Computed values

1. bulk GaSb (F-43m) in which 1.56% of the gallium sites are occupied by beryllium (impurity density 2.7×10²⁰ cm⁻³), uncharged dopants in a regular array, lattice held at its r2SCAN+rVV10 size and shape before doping, -43m symmetry at the dopant: r²SCAN (remark: not checked against measurements) mean NN distance d_NN of Be 2.472 angstrom, displacement of the Be atom from its ideal lattice site 0.00 angstrom, average bond length of the replaced host atom before doping 2.643 angstrom